Calculated properties

crystal	space group	functional	electronic contribution to the relative permittivity at the HSE06 level	experiment
fergusonite YNbO4	C2/c	HSE06, on the structure from r2SCAN	4.24	-
Cs2AuPO4	C2/m	HSE06, on the structure from r2SCAN	2.49	-
MgTiMoO6	P3	HSE06, on the structure from r2SCANh	4.48	-
LiInTe2	Pmc21	HSE06, on the structure from r2SCAN+rVV10	6.20	-
SrGe5(P2Se6)3	Pc	HSE06, on the structure from r2SCAN+rVV10	7.52	-
Gd2Po4O11	C2/c	HSE06, on the structure from r2SCAN	5.58	-
IrAsS	Pbca	HSE06, on the structure from r2SCAN+rVV10	12.55	-
PtSnSe	Pca2_1	HSE06, on the structure from r2SCAN+rVV10	18.48	-
wurtzite InSb	P63mc	HSE06, on the structure from r2SCAN+rVV10	13.21	InSb (F-43m): electronic permittivity = 15.7 (optical dielectric constant)
KTlRe2O8	I-4	HSE06, on the structure from r2SCAN	3.01	-
silver tantalate	R-3c	HSE06, on the structure from r2SCAN	5.32	-
HP-Bi2O3	P31c	HSE06, on the structure from r2SCANh	5.95	-
MgZnTiGeN4	I-4	HSE06, on the structure from r2SCAN	5.54	-
Al2Sn3F12	R3c	HSE06, on the structure from r2SCAN	2.58	-
LiNbO3-type ZnTiO3	R3c	HSE06, on the structure from r2SCANh	4.96	-
OsSiTe	P21/c	HSE06, on the structure from r2SCAN+rVV10	15.34	-